| Crystal | Space group | Case | Method | Result |
|---|---|---|---|---|
| orthorhombic zinc monoarsenide | - | - | r2SCAN meta-GGA | longest distance from As to its first shell of neighbours 2.660 Å |
| RhGaS | Pmn2₁ | +2% strain applied along the [010] axis | HSE06 hybrid DFT | volume 16.2 Å³ per atom |